Simulation summary

When C14 Laves phase TiFe2 (P63/mmc) (-2.4% biaxial strain parallel to (0001)) is calculated with RPBE (remark: doubtful), the magnetic moment is 0.89 μB per atom.
We ran DFT-PBE on zinc-blende FeO (F-43m) (remark: not the ground state) and found that its magnetic moment is 2.01 μB per atom.
We ran PBE+U on RbMnBO3 (P213) and found that its magnetic moment is 0.00 μB per atom.
When ordered Ru2Si0.5Ge0.5 (P-6m2) is calculated with optB86b-vdW, the magnetic moment is 0.17 μB per atom.